{"compound": "wurtzite gallium nitride", "system": "Cd_Ga-In_Ga pair, charge 0, spin 1/2, about Cs symmetry, nucleus: N with 3 Ga at 1.94 to 1.95 Å and 1 Cd at 2.25 Å, with the most spin", "method": "PBEsol on HSE06 geometries", "isotropic part of the nitrogen-14 hyperfine tensor [MHz]": 8.21, "¹⁴N anisotropic hyperfine constant b (A∥ = a + 2b) [MHz]": 12.5, "¹⁴N NQCC [MHz]": 1.11, "spin-up minus spin-down electron count in the atom's Voronoi cell [electrons]": 0.262}
{"compound": "wurtzite AlN", "space_group": "P63mc", "system": "W on Al's site, charge -1, spin 2, about Cs symmetry, nucleus: N with 3 Al at 1.83 to 1.86 Å and 1 W at 2.16 Å, 2.16 Å from the atom with the most spin, mean of 2 alike", "method": "DD-PBE0 on HSE06 geometries", "remark": "sensitive to the k-mesh", "isotropic part of the nitrogen-14 hyperfine tensor [MHz]": 2.99, "¹⁴N anisotropic hyperfine constant b (A∥ = a + 2b) [MHz]": -0.44, "spin-up minus spin-down electron count in the atom's Voronoi cell [electrons]": 0.156}
{"compound": "h-BN", "space_group": "P63/mmc", "system": "Mg on B's site next to a vacancy of N, at the measured lattice, charge -1, spin 1/2, about Cs symmetry, nucleus: N with 3 B at 1.44 to 1.45 Å, 3.48 Å from the atom with the most spin, mean of 2 alike", "method": "PBEsol on HSE06 geometries", "isotropic part of the nitrogen-14 hyperfine tensor [MHz]": 2.38, "¹⁴N anisotropic hyperfine constant b (A∥ = a + 2b) [MHz]": 0.55, "¹⁴N NQCC [MHz]": 0.10, "spin-up minus spin-down electron count in the atom's Voronoi cell [electrons]": 0.015}